DFT results

According to rev-vdW-DF2, *AlCl2I → *AlClI + *Cl on Al3Ti(110) (Al-terminated) (remark: this method missed its lab check) has an Ea from the adsorbed reactant of 0.20 eV and a transition-state energy referenced to the vapor-phase reactant of -2.00 eV. According to rev-vdW-DF2, the reaction Ta(N(CH3)2)2* → Ta(CH3NCH2)(N(CH3)2)* + H* on N-terminated ε-TaN(10-11) (remark: this method missed its lab check; the barrier may be too low, as DFT didn't follow the whole path) has an Ea from the adsorbed reactant of 0.44 eV. According to optB88-vdW//rev-vdW-DF2, the reaction Al(C2H5)(acac)* → Al(acac)* + C2H5* on Al/Ir-terminated IrAl(110) (acac: acetylacetonate) (remark: the same calculation in rev-vdW-DF2 missed its lab check) has an Ea from the adsorbed reactant of 0.84 eV. According to r²SCAN+rVV10//rev-vdW-DF2, the dissociation of Ni(acac)2* into Ni(CH3C(O)CHC(CH2)O)(acac)* and H* on the Ni(111) surface (acac: acetylacetonate) (remark: the same calculation in rev-vdW-DF2 missed its lab check; its magnetic state may differ from rev-vdW-DF2's) has an Ea from the adsorbed reactant of 0.17 eV. At the r²SCAN+rVV10//rev-vdW-DF2 level, the reaction Ru(CH2CHCHCH2)(PhEt)* → Ru(CH2CHCHCH2)* + PhEt* on Ru(0001) precovered with 1.3 PhEt per nm² (1.59 nm² cell, PhEt: ethylbenzene) (remark: the same calculation in rev-vdW-DF2 missed its lab check on clean surfaces' barriers; an earlier saddle may be higher) shows an Ea from the adsorbed reactant of 0.13 eV and a transition-state energy referenced to the vapor-phase reactant of -2.89 eV. According to r²SCAN+rVV10//rev-vdW-DF2, the Al(C2H5)3Br* → Al(C2H5)2Br* + C2H5* reaction on aluminum-terminated γ-TiAl(110) (remark: the same calculation in rev-vdW-DF2 missed its lab check; only an estimate, as no saddle converged; the slab's lower magnetic state isn't used; further bonds break past the saddle) has an Ea from the adsorbed reactant of 0.50 eV. At the RPBE//rev-vdW-DF2 level, the reaction CHNH* → HCN* + H* on Mo(110) shows an Ea from the adsorbed reactant of 1.08 eV. At the rev-vdW-DF2 level, the reaction Ni(acac)* → Ni* + acac* on Al/Ni-terminated NiAl(110) (acac: acetylacetonate) (remark: this method missed its lab check) shows an Ea from the adsorbed reactant of 0.67 eV. At the rev-vdW-DF2 level, the fragmentation of adsorbed CCHCHCHC into CHCHC and CHC adspecies on Al-terminated Al3Ta(110) (remark: this method missed its lab check) shows an Ea from the adsorbed reactant of 1.53 eV. According to RPBE//rev-vdW-DF2, the reaction Al(CH2CHCH2)I* → Al(CH2CHCH2)* + I* on Al/Co-terminated CoAl(110) has an Ea from the adsorbed reactant of 0.11 eV. At the optB88-vdW//rev-vdW-DF2 level, C2H5* dissociation into CH3* and CH2* on Ir(211) (remark: the same calculation in rev-vdW-DF2 missed its lab check) shows an Ea from the adsorbed reactant of 1.04 eV. At the r²SCAN+rVV10//rev-vdW-DF2 level, Al(CH2CHCH2)I2(a) → AlI2(a) + CH2CHCH2(a), RhAl(110), Al/Rh termination (remark: the same calculation in rev-vdW-DF2 missed its lab check) shows an Ea from the adsorbed reactant of 1.30 eV and a transition-state energy referenced to the vapor-phase reactant of -2.56 eV. According to r²SCAN+rVV10//rev-vdW-DF2, the SiF3_ads → SiF2_ads + F_ads step on the Ru/Si-terminated surface of CsCl-type RuSi(110) (remark: the same calculation in rev-vdW-DF2 missed its lab check) has an Ea from the adsorbed reactant of 1.06 eV. According to r²SCAN+rVV10//rev-vdW-DF2, the reaction Al(Me-amd)(CH3)* → Al(Me-amd)* + CH3* on Al-terminated θ-CuAl2(001) (Me-amd: N,N'-dimethylacetamidinate) (remark: the same calculation in rev-vdW-DF2 missed its lab check; the barrier may be too low, as DFT didn't follow the whole path) has an Ea from the adsorbed reactant of 1.15 eV. At the r²SCAN+rVV10//rev-vdW-DF2 level, the reaction Rh(EtCp)* → Rh(cyclo[C(CHCH3)CHCHCHCH])* + H* on Rh(211) (remark: the same calculation in rev-vdW-DF2 missed its lab check; the slab's lower magnetic state isn't used) shows an Ea from the adsorbed reactant of 0.57 eV. According to r²SCAN+rVV10//rev-vdW-DF2, CHOH(a) → CH(a) + OH(a), NiSi(111), Ni/Si termination (remark: the same calculation in rev-vdW-DF2 missed its lab check) has an Ea from the adsorbed reactant of 0.09 eV. According to rev-vdW-DF2, the fragmentation of adsorbed Al(CH3)3 into Al(CH3)2 and CH3 adspecies on Al-terminated RuAl(100) (remark: this method missed its lab check) has an Ea from the adsorbed reactant of 0.95 eV and a transition-state energy referenced to the vapor-phase reactant of -0.54 eV. At the RPBE//rev-vdW-DF2 level, the reaction Ti(HN(CH3)2)(N(CH3)2)(NH2)* → Ti(N(CH3)2)(NH2)* + HN(CH3)2* on N/Ti-terminated TiN(100) shows an Ea from the adsorbed reactant of 0.51 eV. At the rev-vdW-DF2 level, the reaction Sc(Me-amd)Cp2* → Sc(CH3NC(CH3)NCH2)Cp2* + H* on Al/Sc-terminated Al3Sc(111) (Me-amd: N,N'-dimethylacetamidinate) (remark: this method missed its lab check) shows an Ea from the adsorbed reactant of 1.26 eV and a transition-state energy referenced to the vapor-phase reactant of 0.01 eV. At the optB88-vdW//rev-vdW-DF2 level, the splitting of adsorbed SiClOH into adsorbed SiOH and one chlorine adatom on the silicon-terminated (10-11) plane of hexagonal MoSi2 (remark: the same calculation in rev-vdW-DF2 missed its lab check) shows an Ea from the adsorbed reactant of 0.41 eV. At the optB88-vdW//rev-vdW-DF2 level, the fragmentation of surface-bound SiBr2N(CH3)2 into surface-bound N(CH3)2 and SiBr2 on the Si-terminated (021) plane of C49-type TiSi2 (a shortest, b longest) (remark: the same calculation in rev-vdW-DF2 missed its lab check) shows an Ea from the adsorbed reactant of 0.37 eV. At the optB88-vdW//rev-vdW-DF2 level, Hf(HN(CH3)2)(NH)* → Hf(NH)* + HN(CH3)2* over the Hf/N-terminated HfN (100) surface (remark: the same calculation in rev-vdW-DF2 missed its lab check; the program warned about an electronic state) shows an Ea from the adsorbed reactant of 0.82 eV. According to r²SCAN+rVV10//rev-vdW-DF2, MoOCl3* dissociation to MoOCl2* and Cl* on the Mo/N termination of β-Mo2N(001) (remark: the same calculation in rev-vdW-DF2 missed its lab check; may include the slab's own magnetism; it probably has a faster way to split) has an Ea from the adsorbed reactant of 0.22 eV and a transition-state energy referenced to the vapor-phase reactant of -5.86 eV. At the r²SCAN+rVV10//rev-vdW-DF2 level, cyclo[CCHCHCCHCH]* → CHCHCCHCHC* on W(110) (remark: the same calculation in rev-vdW-DF2 missed its lab check) shows an Ea from the adsorbed reactant of 0.66 eV.